Computed values

rhombohedral AlCr2O6Sc (R3, #146) by HSE06 hybrid DFT => calculated band gap 4.45 eV
triclinic Mg2O7V2, [010] axis strained by +1%, remaining dimensions unchanged by HSE06 hybrid DFT (remark: doubtful) => electron effective mass 3.97 mₑ
orthorhombic Co3Fe3MnPt (Pmm2, #25), biaxial ε∥ = +1.6%, (010) plane by DFT (PBEsol) => calculated band gap 0.00 eV
rhombohedral Mg2O6SnZr (R3, #146) by TPSS => calculated min. direct gap 4.103 eV